One impact of a neutral 5 eV H atom on initially bare Si(100), with buckled dimers (p(2×2)), after adding 10.2 Cl per nm² (incident along the normal, aimed at a point 0.1 Å from the highest Si atom, on a line that passes 1.85 Å from Cl 1.0 Å above the top and 0.10 Å from Si at the top, slab at 0 K) was studied in r2SCAN molecular dynamics (remark: not checked against measurements; one trajectory, not a mean), where its kinetic energy of the scattered H equals 4.47 eV, its final-to-initial energy ratio of scattered H equals 89.5 %, its angle of emergence of the backscattered H from the normal equals 18 ° and its angle between the incoming and outgoing velocity vectors of the reflected hydrogen equals 162 °.